Calculated properties

chalcopyrite silver aluminum diselenide | PET-OMat-S (machine-learned potential) (remark: without LO-TO splitting) | highest optical phonon frequency at Γ 343 cm^-1
cubic aluminum orthovanadate (AlVO4) (space group F-43m) | MACE-MPA-0 (machine-learned potential) (remark: without LO-TO splitting) | highest optical phonon frequency at Γ 975 cm^-1